Computed values

O_F in Ca2BiF [P2_1/c] (in the growth regime where the defect forms most readily) was studied in r2SCAN+rVV10 with HSE06 band edges (remark: further charges may be stable), where its E_f(q = 0, E_F = E_VBM) equals 0.90 eV and its E_f(q = -1, E_F = E_VBM) equals 1.12 eV.
Within r2SCAN+rVV10, a (110) slab of LiNO3·3H2O [Cmcm] (H termination above OH) is found to have a surface relaxation Δz of the outer H atoms (relative to the slab center, outward positive) of -0.02 Å.
N_S in 10H-zinc sulfide (2b position, (x, y, z) = (1/3, 2/3, 0.88), growth chemical potentials giving the defect its lowest E_form) was studied in r2SCAN with HSE06 band edges (remark: further charges may be stable), where its E_f(q = -1, E_F = E_VBM) equals 3.21 eV.
Within r2SCAN, a (100) slab of Ba3Zn4Ge4 [Immm] (Ba3Zn4Ge4 termination above Ba3Zn4Ge4) is found to have an E_surf of 0.86 J m-2.